Calculations on Zn3SbBr3 (Pm) with HSE06 with spin-orbit coupling yield a share of the conduction edge's spins on one axis in HSE06 of 90 %, a spin splitting at the conduction edge in HSE06 of 3 meV, a band gap with spin-orbit coupling in HSE06 of 1.53 eV, a share of the valence edge's spins on one axis in HSE06 of 99 %, a spin splitting at the valence edge in HSE06 of 5 meV and a linear coefficient of the valence edge's spin splitting in HSE06 of 0.42 eV Å.
With HSE06 with spin-orbit coupling, we obtain for Cu3NbSe2S2 (Cmm2, no. 35) a share of the conduction edge's spins on one axis in HSE06 of 83 %, a spin splitting at the conduction edge in HSE06 of 0.000 meV, a band gap with spin-orbit coupling in HSE06 of 2.29 eV, a share of the valence edge's spins on one axis in HSE06 of 94 %, a spin splitting at the valence edge in HSE06 of 3 meV and a linear coefficient of the valence edge's spin splitting in HSE06 of 0.13 eV Å.